With r2SCAN, we obtain for AgAu2PS4 (I-42m) a mass density of 6.462 g/cm^3, an average distance from each atom to its closest neighbor of 2.246 Å, a lattice constant a of 5.690 Å, a c-axis lattice parameter of 10.49 Å and a mean Au-site bond distance (CN = 4) of 2.495 Å. With r2SCAN, we obtain for lead(II) oxide (PbO) (Fm-3m) a mass density of 10.44 g/cm^3, an average distance from each atom to its closest neighbor of 2.608 Å, a lattice constant a of 5.217 Å and a mean Pb-site bond distance (CN = 6) of 2.608 Å. In experiments on PbO (phase not stated), the density is 9.6 g/cm³. Calculations on MgCdHgSnO4 (Cm) with r2SCAN yield a mass density of 7.242 g/cm^3, an average distance from each atom to its closest neighbor of 2.063 Å, a lattice constant a of 11.86 Å, a b of 3.403 Å, a c-axis lattice parameter of 5.979 Å and an interaxial angle β in the conventional cell of 98.90 °. Calculations on CaMgTe2 (Cmcm) with HSE06 yield a mass density of 4.136 g/cm^3, an average distance from each atom to its closest neighbor of 2.868 Å, a lattice constant a of 4.598 Å, a b of 17.84 Å, a c-axis lattice parameter of 6.255 Å and an average distance from the Te site to its first coordination shell of 3.074 Å. Calculations on MgCd2ZnSO3 (Pm) with HSE06 yield a mass density of 5.178 g/cm^3, an average distance from each atom to its closest neighbor of 2.078 Å, a lattice constant a of 5.644 Å, a b of 3.592 Å, a c-axis lattice parameter of 6.243 Å and an interaxial angle β in the conventional cell of 91.20 °. Calculations on In2CuGa3O6 (C2/m) with r2SCAN yield a mass density of 6.826 g/cm^3, an average distance from each atom to its closest neighbor of 2.011 Å, a lattice constant a of 5.151 Å, a b of 8.894 Å, a c-axis lattice parameter of 6.578 Å and an interaxial angle β in the conventional cell of 105.0 °. Calculations on BaSrZn2Ge2 (P-3m1) with r2SCAN yield a mass density of 5.334 g/cm^3, an average distance from each atom to its closest neighbor of 2.833 Å, a lattice constant a of 4.379 Å, a c-axis lattice parameter of 9.392 Å and a mean Sr-site bond distance (CN = 12) of 3.374 Å. Calculations on CdZn3Se4 (Pmm2) with r2SCAN yield a mass density of 5.371 g/cm^3, an average distance from each atom to its closest neighbor of 2.479 Å, a lattice constant a of 4.073 Å, a b of 8.188 Å, a c-axis lattice parameter of 5.789 Å and a mean Se-site bond distance (CN = 4) of 2.505 Å. Calculations on CaSc2SnO6 (R3) with r2SCAN yield a mass density of 4.604 g/cm^3, an average distance from each atom to its closest neighbor of 2.074 Å, a lattice constant a of 5.447 Å, a c-axis lattice parameter of 14.52 Å and a mean Sc-site bond distance (CN = 6) of 2.137 Å. Calculations on BaSrGe4P4 (P2/m) with r2SCAN+rVV10 yield a mass density of 4.701 g/cm^3, an average distance from each atom to its closest neighbor of 2.631 Å, a lattice constant a of 6.750 Å, a b of 3.904 Å, a c-axis lattice parameter of 8.858 Å and an interaxial angle β in the conventional cell of 104.6 °. Calculations on In4Al3As2Bi5 (R3m) with r2SCAN yield a mass density of 6.266 g/cm^3, an average distance from each atom to its closest neighbor of 2.718 Å, a lattice constant a of 4.520 Å, a c-axis lattice parameter of 77.96 Å and a mean Bi-site bond distance (CN = 4) of 2.822 Å. With r2SCAN, we obtain for Ag2CuSiSSe3 (Cm) a mass density of 5.325 g/cm^3, an average distance from each atom to its closest neighbor of 2.308 Å, a lattice constant a of 7.610 Å, a b of 7.796 Å, a c-axis lattice parameter of 7.153 Å and an interaxial angle β in the conventional cell of 122.1 °.